GFN1-xTB (tight binding) predicts that rhombohedral Co3NbSi4 in No. 146 has a lowest optical-branch frequency at the BZ center (negative for an imaginary mode) of 88.99 cm⁻¹.
r²SCAN gives rhombohedral CNNaO in No. 148 a lowest optical-branch frequency at the BZ center (negative for an imaginary mode) of 57.72 cm⁻¹, a mean high-frequency relative permittivity of 2.027, a polarization-averaged long-wavelength refractive index of 1.424 and a ne − no of 0.268.
DFT-LDA gives tetragonal MgP2 in No. 98 a lowest optical-branch frequency at the BZ center (negative for an imaginary mode) of 125.8 cm⁻¹.
GGA-PBEsol predicts that monoclinic AsLa4PSb2 in No. 10 (uniaxial strain ∥ [001]: -0.5%) has a lowest optical-branch frequency at the BZ center (negative for an imaginary mode) of 67.87 cm⁻¹.
GGA-PBEsol predicts that monoclinic AsP2SeY4 in No. 10 (biaxial ε∥ = -1.5%, (001) plane) has a lowest optical-branch frequency at the BZ center (negative for an imaginary mode) of 102.6 cm⁻¹.
r²SCAN gives orthorhombic silicon diselenide (SiSe2) in No. 43 a lowest optical-branch frequency at the BZ center (negative for an imaginary mode) of 28.24 cm⁻¹.
PET-OMat-S (machine-learned potential) gives rhombohedral S2Sc3 in No. 166 (under +6.75% shear between [11-20] and [0001]) a lowest optical-branch frequency at the BZ center (negative for an imaginary mode) of 107.9 cm⁻¹.
HSE gives A15 vanadium-gallium a lowest optical-branch frequency at the BZ center (negative for an imaginary mode) of -152.4 cm⁻¹.
HSE gives CsK3Cl4 in Cmmm (+3% biaxial strain in the (010) plane) a lowest optical-branch frequency at the BZ center (negative for an imaginary mode) of 45.20 cm⁻¹.
PET-OMAD-S (machine-learned potential) gives trigonal AgAu2Sn2 in No. 164 a lowest optical-branch frequency at the BZ center (negative for an imaginary mode) of 27.79 cm⁻¹.
WC predicts that cubic AsAuBaCa in No. 216 has a lowest optical-branch frequency at the BZ center (negative for an imaginary mode) of 63.98 cm⁻¹.
r²SCAN predicts that orthorhombic hafnium disulfide (HfS2) in No. 61 has a lowest optical-branch frequency at the BZ center (negative for an imaginary mode) of 55.57 cm⁻¹, a mean high-frequency relative permittivity of 9.817 and a polarization-averaged long-wavelength refractive index of 3.133. When HfS2 (CdI2 type, P-3m1) is measured, the electronic permittivity is 6.2 (in the basal plane, 298 K, infrared reflectance). When HfS2 (P-3m1) is measured, the refractive index is 2.49.
r²SCAN gives Mg5SSe4 in Immm a lowest optical-branch frequency at the BZ center (negative for an imaginary mode) of 96.93 cm⁻¹, a direction-averaged lattice contribution to the thermal conductivity at 300 K of 6.270 W/m·K and a mean κ_lat of the monoisotopic crystal at T = 300 K of 6.366 W/m·K.
HSE gives hexagonal AsCu2Te in No. 187 a lowest optical-branch frequency at the BZ center (negative for an imaginary mode) of 77.17 cm⁻¹.
GGA-PBEsol gives hexagonal Ga2Zr in No. 191 (under +3% shear between [0001] and [11-20]) a lowest optical-branch frequency at the BZ center (negative for an imaginary mode) of 19.09 cm⁻¹.
GGA-PBEsol gives SrPtCu4 in P-6m2 a lowest optical-branch frequency at the BZ center (negative for an imaginary mode) of 78.08 cm⁻¹, a phonon resistivity ρph perpendicular to c at T = 300 K of 9.829 uOhm cm, a c-axis electron-phonon resistivity at 300 K of 8.660 uOhm cm, an EPC constant λ of 0.150 and an electron MFP at 300 K of 20.94 nm.